- amorphous InGaZnO4, Zn atom (neighbours O at 1.97, 1.99, 2.02, 2.23 and 2.33 Å; nearest metal Zn at 2.78 Å; 3.89 Å from the defect) at interstitial H (charge +1; as a hydroxyl; nearest metals Ga at 2.3 Å, Ga at 2.4 Å, Zn at 2.6 Å, Zn at 2.6 Å and Ga at 2.9 Å): LAK ΔSCF on r2SCAN geometries (remark: not checked against measurements; a learned potential made the glass; without the cell's charged background, about 0.2 eV higher per unit of positive charge) Zn 2p chemical shift in binding energy, referenced to the average of all Zn sites in the defect-free film -0.02 eV